Formula	Case	Method	Remark	Molecular adsorption energy (negative if bound) [eV]
a-SiO<sub>2</sub> slab with 4.1 surface OH per nm²	bis(acetylacetonato)dicarbonylruthenium adsorbed, 1.45 nm² of surface per supercell	optB88-vdW//r2SCAN+rVV10	not checked against measurements; one patch of a glass that a learned potential made; the slab has a lower form	-1.55
clean (0001) surface of ruthenium	butanal adsorbed, 1.01 nm² of surface per supercell	rev-vdW-DF2//r2SCAN+rVV10	this method missed its lab check on desorption	-1.35
clean (110) surface of tungsten	methoxo(methyl)bis(methylcyclopentadienyl)hafnium adsorbed on a full inhibitor layer of butanal (bound by butanal → C4H7O* + ½ H2; 4.0 per nm²), less one molecule per cell,, 1.48 nm² of surface per supercell	rev-vdW-DF2//r2SCAN+rVV10	not checked against measurements	-0.95